DFT results

Within RPBE, the Nb–vacancy pair moving on the Zr sublattice in B1 zirconium mononitride (path: the lowest for long-range travel) (remark: not checked against measurements) is found to have a diffusion barrier of 4.00 eV.
Within RPBE//rev-vdW-DF2, HCOOH* → CHOH* + O* on Cp-precovered Rh(111) (1.9 Cp/nm²) (1.57 nm² cell) (remark: not checked against measurements; an adsorbed state may be short-lived) is found to have a ΔrE for separately adsorbed species of 0.49 eV.
the surface reaction HI(a) → H(a) + I(a) over Si-terminated CoSi2(111) precovered by I at 7.2 per nm² (1.12 nm² cell) was studied in optB88-vdW//rev-vdW-DF2 (remark: the same calculation in rev-vdW-DF2 missed its lab check on clean surfaces' barriers), where its activation energy (Ea) relative to the adsorbed reactant state equals 0.14 eV, its reverse barrier referenced to the products adsorbed separately equals 0.71 eV and its apparent activation energy relative to the gas-phase reactant equals -0.33 eV.
Within r²SCAN, θ-CuAl2 with Ge substituted on Al sites at the (112)[1-10] symmetric tilt grain boundary (one solute atom per 0.83 nm²) (remark: not checked against measurements) is found to have an energy change on moving the solute from a substitutional site in bulk CuAl2 to the most stable segregation site of -0.04 eV.
Within r²SCAN, B on Al's site next to Si on Al's site in wurtzite AlN (space group P63mc) (charge -1, C1 symmetry, local vibrational mode: the 4th highest of 4, in a phonon gap) (remark: its lab check passed, but had no case like this) is found to have a ¹¹B→¹⁰B isotope shift of the harmonic frequency for the defect's B atom of 5.1 1/cm.
the reactant complex of the gas-phase ligand exchange Rh(hfac)(CO)2 + AlCl3 → RhCl(CO)2 + Al(hfac)Cl2 (singlet; hfac: hexafluoroacetylacetonate) was studied in ωB97X-D3(BJ), where its d(Rh–O) for the bond broken by the reaction equals 2.10 Å, its MBO(Rh–O) for the bond broken during the reaction equals 0.51, its d(Al–Cl) for the bond broken by the reaction equals 2.13 Å, its MBO(Al–Cl) for the bond broken during the reaction equals 1.04, its Rh-Cl internuclear distance for the bond formed in going from reactants to products equals 2.96 Å and its MBO of the Rh–Cl bond that forms in the reaction equals 0.19.
F on O's site next to Fe on Ga's site in β-Ga2O3 (space group C2/m) (in its lowest form at each charge) was studied in HSE06 (remark: the pair may not be bound; the supercell may bias an open shell's anisotropy; not checked against measurements), where its lowest eigenvalue of the elastic dipole tensor in charge state +2, with the Fermi level at the VBM (positive for lattice expansion) equals -2.6 eV, its elastic dipole tensor, middle principal component, q = +2, EF at VBM, positive if the defect expands the lattice equals 1.1 eV and its largest elastic dipole eigenvalue at charge +2, Fermi energy at the valence-band maximum (positive if the lattice expands) equals 6.6 eV.
Within r²SCAN, the complex formed by a native N interstitial and Fe at the Ga position (N(i)–Fe(Ga)) in α-gallium(III) nitride (charge 0, Cs symmetry, local vibrational mode: the highest of 4, mainly a stretch of N-N) is found to have a fractional contribution of the defect's nitrogen atom to the kinetic energy of the mode of 0.56, a fraction of the mode's kinetic energy on one N atom 1.32 Å from the defect N atom of 0.42 and an angle between the c axis and the displacement of the defect N atom of 20 deg.